DFT results

r2SCAN meta-GGA gives SrNiPd2In4 intermetallic (space group #166) an interband imaginary permittivity ε″ at 0.5 eV of 47, an interband imaginary permittivity ε″ at 0.75 eV of 41, an interband imaginary permittivity ε″ at 1 eV of 23, an interband imaginary permittivity ε″ at 1.25 eV of 18, an interband imaginary permittivity ε″ at 1.5 eV of 14 and an interband imaginary permittivity ε″ at 2 eV of 12. r2SCAN shifted to the HSE06 gap gives Ag3 Cl2 F6 Nb1 (space group #12) an absorption threshold for vertical transitions at α = 1 μm⁻¹ of 3.63 eV, a calculated onset energy in excess of the band gap Eg of 0.13 eV, an absorption threshold for vertical transitions at α = 10 μm⁻¹ of 3.77 eV, a coefficient of direct absorption for 589 nm light of 0.00 per μm and a η_max of an ideal 0.5 μm thick solar cell (direct transitions only) of 0.8 %. r2SCAN meta-GGA predicts that Mg2Ni3Sn3 intermetallic (space group #193) has an unscreened intraband plasma energy of 5.13 eV, a lowest plasmon energy ħω_pl of 14.50 eV, a negative of the ratio of the real to the imaginary part of the permittivity at 633 nm of 0.24, a solar-weighted absorptance of an optically thick sample of 35 %, a fraction of daylight transmitted by a 10-nm-thick film of 22 % and a spectral width of the hyperbolic regime of 0.00 eV. r2SCAN+rVV10 predicts that C8H12CuN6O6S2 (space group P21/c) has a calculated band gap of 1.75 eV. r2SCAN meta-GGA gives strontium platinum arsenide (Sr3Pt4As4) (space group #71) a Sr 4d partial density of states at the Fermi level per eV per Sr atom of 0.15, a Pt 5d partial density of states at the Fermi level per eV per Pt atom of 0.27, an As 4s partial density of states at the Fermi level per eV per As atom of 0.032 and an As 4p partial density of states at the Fermi level per eV per As atom of 0.31. r2SCAN meta-GGA predicts that BaMg2Ga6 intermetallic (space group #71) has an interband imaginary permittivity ε″ at 0.5 eV of 33, an interband imaginary permittivity ε″ at 0.75 eV of 29, an interband imaginary permittivity ε″ at 1 eV of 27, an interband imaginary permittivity ε″ at 1.25 eV of 26, an interband imaginary permittivity ε″ at 1.5 eV of 29 and an interband imaginary permittivity ε″ at 2 eV of 31. r2SCAN meta-GGA predicts that Ni7Pd3 intermetallic (space group #12) has a total magnetic moment per atom of 0.67 μ_B/atom. r2SCAN meta-GGA predicts that ScZrAl2 intermetallic (space group #51) has a plasma frequency of 3.57 eV, an rms band velocity at the Fermi level of 3.94 ×10⁵ m/s, a λ × ρ0 of 16.7 ×10⁻¹⁶ Ω m², a minimum unscreened plasma frequency of 3.31 eV, a max. plasma freq. of 3.80 eV and a resistivity × MFP along the best axis of 15.2 ×10⁻¹⁶ Ω m². r2SCAN meta-GGA gives TiV6Fe2 (space group C2/m) a D(EF) of 0.78 per eV per atom. HSE06 hybrid DFT predicts that C12H8F2OS (space group #2) has a calculated band gap of 3.77 eV. r2SCAN meta-GGA predicts that Y5Pt3 intermetallic (space group #193) has a lightness in the CIE L*a*b* color space of 80, a color coordinate a* of -1, a b* coordinate in CIELAB colour space of 7 and a C* of 7. r2SCAN meta-GGA gives L10 NiCu (remark: metallic, and in good metals electrons carry most of the heat) a Pugh's ductility index (B/G) of 2.74, a longitudinal sound velocity of 5.56 km s⁻¹, a transverse elastic wave velocity vt of 2.75 km s⁻¹, an average acoustic velocity of 3.09 km s⁻¹, a ΘD of 415 K and a theoretical minimum κL of 1.3 W/m·K. r2SCAN meta-GGA gives Sc5RhAu4 intermetallic (space group #123) a wavelength of the dip in R(λ) of 480 nm and a minimum reflectance of the dip of 24 %. r2SCAN+U+rVV10 predicts that rubidium potassium manganese chloride (Rb2KMnCl6) (space group #14) has a minimum manganese–chlorine bond distance d_min of 2.31 Å, a minimum potassium–chlorine bond distance d_min of 2.93 Å and a minimum rubidium–chlorine bond distance d_min of 3.27 Å. r2SCAN+rVV10 predicts that As1 In1 S4 (space group #82) has a conduction-band effective mass of 0.87 m0. r2SCAN meta-GGA predicts that niobium silicide (Nb3Si2) (space group #127) has an interband imaginary permittivity ε″ at 0.5 eV of 62, an interband imaginary permittivity ε″ at 0.75 eV of 41, an interband imaginary permittivity ε″ at 1 eV of 40, an interband imaginary permittivity ε″ at 1.25 eV of 30, an interband imaginary permittivity ε″ at 1.5 eV of 29 and an interband imaginary permittivity ε″ at 2 eV of 21. HSE06 hybrid DFT gives CaPdO3 (space group R-3) a calculated band gap of 3.04 eV. r2SCAN+rVV10 predicts that BaAgAsS4 (space group I-4) has a conduction-band effective mass of 2.70 m0. r2SCAN+rVV10 gives Au1 La4 S2 Se1 (space group #10) an interband imaginary permittivity ε″ at 0.5 eV of 44, an interband imaginary permittivity ε″ at 0.75 eV of 32, an interband imaginary permittivity ε″ at 1 eV of 29, an interband imaginary permittivity ε″ at 1.25 eV of 20, an interband imaginary permittivity ε″ at 1.5 eV of 13 and an interband imaginary permittivity ε″ at 2 eV of 4.3. r2SCAN meta-GGA predicts that Ca3N2 (space group R-3c) has a 2p-projected electron count per N site in the occupied bands of 4.9 and a DOS-weighted average of E − E_VBM over occupied N 2p states of -0.76 eV. r2SCAN meta-GGA predicts that PdAg2Au6 intermetallic (space group #12) has a 4d-projected electron count per Pd site in the occupied bands of 9.5, a Pd 4d-band center vs. EF (occupied states) of -2.16 eV, a 4d-projected electron count per Ag site in the occupied bands of 9.9, an Ag 4d-band center vs. EF (occupied states) of -4.53 eV, a 5d-projected electron count per Au site in the occupied bands of 9.8 and an Au 5d-band center vs. EF (occupied states) of -4.18 eV. r2SCAN meta-GGA gives Sr2CaPt7Al2 intermetallic (space group #166) a wavelength of the dip in R(λ) of 610 nm and a minimum reflectance of the dip of 57 %. r2SCAN meta-GGA gives MgNi3Al2 intermetallic (space group #123) a shear modulus μ of 67.7 GPa, an E-modulus of 174 GPa, a lateral contraction ratio ν of 0.28, a calculated density of 5.66 g/cm³, a bulk modulus of 135 GPa and an elastic anisotropy index Aᵁ of 1.7. r2SCAN+rVV10 shifted to the HSE06 gap predicts that cesium rubidium strontium bromide (CsRb2SrBr5) (space group #71) has a static index of refraction (electronic only) of 1.62, an ε∞ of 2.63, a real refractive index (589 nm) of 1.65, a Δn(λ → ∞) of 0.013, a double refraction for 589 nm light of 0.014 and an Abbe number of 36.